ωB97X-D3(BJ) predicts that gaseous VI4⁺ (singlet, cation of: vanadium tetraiodide) has a stockholder (Hirshfeld) charge on V of 0.13 e and a Hirshfeld net atomic charge on each iodine of 0.22 e.
ωB97X-D3(BJ) predicts that gaseous VBr2⁻ (quintet, anion of: vanadium dibromide) has a stockholder (Hirshfeld) charge on V of -0.10 e, a Hirshfeld net atomic charge on each bromine of -0.45 e, an unpaired spin population on vanadium from Hirshfeld analysis of 3.85 and a Hirshfeld spin on each Br of 0.08.